crystal; space group; method; result
La3Ir3Si2; Pnma; r2SCAN; DOS at the Fermi level 0.64 per eV per atom
SrCu2Sb2O4Se2; I4/mmm; r2SCAN+rVV10; volume 16.9 Å3/atom
Tl2Cr2TeS6; C2/m; r2SCAN; "number of electrons in occupied 6s states per Tl atom 1.8; thallium 6s band centre (filled states only, valence band top at zero) -5.44 eV; number of electrons in occupied 6p states per Tl atom 0.9; number of electrons in occupied 3d states per Cr atom 4.7; chromium 3d band centre (filled states only, valence band top at zero) -2.78 eV; number of electrons in occupied 5s states per Te atom 1.9"
YbF2; P4_2/mnm; r2SCAN; "mean Bader basin volume V_Bader of Yb 15.8 Å^3; mean Bader basin volume V_Bader of F 17.4 Å^3"
Sr2CaAl2Sb4; C2/m; r2SCAN+rVV10; "Im ε_inter at ħω = 3 eV 17; Im ε_inter at ħω = 5 eV 11"
Mg4SnN4; P-1; r2SCAN; "Sn–N nearest-neighbor distance 2.02 angstrom; Mg–N nearest-neighbor distance 2.05 angstrom"
KGaPo2; I4/mcm; r2SCAN+rVV10; CBM effective mass 0.24 m₀
CsZnF4; C2/c; r2SCAN; "E_above_hull 17 meV per atom; crystal binding energy relative to isolated atoms 3.31 eV atom⁻¹; crystallographic density D_x 4.64 g/cm^3"